Calculated properties

With r2SCAN ΔSCF on r2SCAN+rVV10 geometries, we obtain for an Al atom (bonded to H and 2 C, and to O of the surface) of intact adsorbed AlHMe2 on a-Al$_2$O$_3$ with OH coverage of 7.2 nm⁻² (adsorbed at a surface density of 0.90 × 10¹⁴ per cm²) (remark: its lab check passed, but had no case like this; one small patch, and a learned potential made the glass; the surface is metastable, as it has a lower form; a bond of the surface opens) a core-level Al 2p3/2 binding-energy shift (relative to the substrate's own line) of -1.51 eV, an initial-state part of the Al 2p3/2 shift (relative to the substrate's own line) of -1.48 eV and a final-state (screening) part of the Al 2p3/2 shift (relative to the substrate's own line) of -0.03 eV.
Calculations on a surface Al atom (bonded to 6 Ru and Al, and to F of the adsorbate; 0.2 Å above the adsorbate-free surface's top heavy atom; one of 2 alike) beside intact adsorbed MoF6 on RuAl(110) (clean surface) (adsorbed at a surface density of 1.00 × 10¹⁴ per cm²) with PBEsol ΔSCF on r2SCAN+rVV10 geometries (remark: its lab check passed, but had no case like this; partly dissociated, with a bond stretched by over 18%; at best metastable, as a reacted form is lower) yield a core-level Al 2p3/2 binding-energy shift (relative to the substrate's own line) of 0.70 eV.
Calculations on a surface Al atom (bonded to 6 Ni and 3 Al, and to O of the adsorbate; level with the adsorbate-free surface's top heavy atom; one of 2 alike) beside reacted acetic acid (split into C2H3O (on Al and Ni) and OH (on Al and Ni)) on NiAl(110) (clean surface) (adsorbed at a surface density of 1.08 × 10¹⁴ per cm²) with RPBE ΔSCF on r2SCAN+rVV10 geometries (remark: its lab check passed, but had no case like this; other products may be lower) yield a core-level Al 2p3/2 binding-energy shift (relative to the substrate's own line) of 0.41 eV.
Calculations on an Al atom (in C4H9AlO; bonded to O and C, and to 2 O of the surface) of the adsorbed product of the step O-AlMe(OiPr)* + H → O-Al(OiPr)(CH2)* + H2 (earlier: AlMe2(OiPr) monomer binds at O-H and loses Me as CH4) on α-cristobalite SiO2(101) with 4.9 single silanols per nm² (coverage 0.61 per nm²) with HSE06 ΔSCF on r2SCAN+rVV10 geometries (remark: not checked against measurements; the product may have lower forms) yield a core-level Al 2p3/2 binding-energy shift (relative to Al bonded to O and 2 C in gaseous AlMe2(OiPr)) of 0.14 eV.